Simulation summary

compound  symmetry  system  functional  remark  result
triclinic C<sub>30</sub>H<sub>15</sub>IN<sub>9</sub>  P1, no. 1  at 4 GPa  LDA  -  maximum atom-resolved spin moment 0.000 μB
C18H19F2FeN6O3S2  Cc  -  optPBE-vdW  -  maximum atom-resolved spin moment 0.837 μB
C4H12Br4CuN2  C2/c  at 6 GPa  LDA  -  maximum atom-resolved spin moment 0.392 μB
monoclinic MnTiVO<sub>4</sub>  Cm, no. 8  +1.6% biaxial strain in the (010) plane  HSE06  -  maximum atom-resolved spin moment 4.482 μB
rhombohedral AgHoO<sub>2</sub>  R-3m, no. 166  on the lattice of NaHoO2  PBEsol+SOC  -  maximum atom-resolved spin moment 3.691 μB; magnitude of the largest atomic orbital magnetic moment 3.129 μB
hexagonal NaFeH<sub>3</sub>  P6<sub>3</sub>/mmc, no. 194  spins up-up-down-down  MGGAC  -  maximum atom-resolved spin moment 0.000 μB
trigonal BaMn<sub>2</sub>F<sub>6</sub>  P-31m, no. 162  on the lattice of PbMn2F6  r²SCAN  -  maximum atom-resolved spin moment 4.602 μB
C14H8Fe2N6O4S4  P-1  at 8 GPa  LDA  -  maximum atom-resolved spin moment 1.504 μB
orthorhombic VSnS<sub>3</sub>Se  Ima2, no. 46  -2% biaxial strain in the (001) plane  HSE03  -  maximum atom-resolved spin moment 1.153 μB
rhombohedral Co<sub>2</sub>CrGaO<sub>6</sub>  R3, no. 146  -  PBEsol+SOC  -  maximum atom-resolved spin moment 2.530 μB; magnitude of the largest atomic orbital magnetic moment 0.028 μB
Ca2VO4  I-42d  spins ferromagnetic  PBEsol+U  -  maximum atom-resolved spin moment 0.936 μB
monoclinic CdMnTe<sub>2</sub>  Cm, no. 8  +1% biaxial strain in the (001) plane  PBEsol  -  maximum atom-resolved spin moment 4.132 μB; energy relative to the unstrained structure 1.259 meV atom⁻¹; average in-plane stress (tensile positive) 0.652 GPa
monoclinic CsCr<sub>5</sub>Se<sub>8</sub>  C2/m, no. 12  at 2 GPa  PBEsol  -  maximum atom-resolved spin moment 2.927 μB
monoclinic VNbO<sub>4</sub>  P2<sub>1</sub>/m, no. 11  +4.5% shear strain between [001] and [100]  SCAN  -  maximum atom-resolved spin moment 1.621 μB
tetragonal NaLi<sub>2</sub>CrO<sub>4</sub>  I-42m, no. 121  -  HSE06  -  maximum atom-resolved spin moment 0.983 μB
trigonal Cs<sub>2</sub>CuNiCl<sub>6</sub>  P-3m1, no. 164  -  HSE12s  -  maximum atom-resolved spin moment 1.730 μB
trigonal Mn<sub>2</sub>GeBr<sub>6</sub>  P-31m, no. 162  P-31m order with 33% unlike pairs  PBEsol+SOC  -  maximum atom-resolved spin moment 4.421 μB; magnitude of the largest atomic orbital magnetic moment 0.013 μB
tetragonal Cs<sub>2</sub>MoF<sub>5</sub>  P4/mmm, no. 123  -  LDA  -  maximum atom-resolved spin moment 2.368 μB
rhombohedral NdAlH<sub>6</sub>  R-3m, no. 166  -  HSEsol  not the ground state  maximum atom-resolved spin moment 2.856 μB
tetragonal GdNbO<sub>4</sub> (gadolinium niobate)  I4<sub>1</sub>/a, no. 88  +2.4% biaxial strain in the (001) plane, other dimensions held  r²SCAN  -  maximum atom-resolved spin moment 6.753 μB
tetragonal Ca<sub>2</sub>Ti<sub>2</sub>As<sub>2</sub>OCl<sub>2</sub>  I4/mmm, no. 139  +1.5% biaxial strain in the (001) plane  HSE06  -  maximum atom-resolved spin moment 0.888 μB
monoclinic LaFeC<sub>2</sub>  Cc, no. 9  on the lattice of CeFeC2  HISS  -  maximum atom-resolved spin moment 1.831 μB
ScAgCu2F8  I-4  +3.6% biaxial strain in the (001) plane  LDA+U  -  maximum atom-resolved spin moment 0.816 μB
tetragonal ScMnAsO  P4/nmm, no. 129  spins 90° spiral  HSE06  -  maximum atom-resolved spin moment 3.731 μB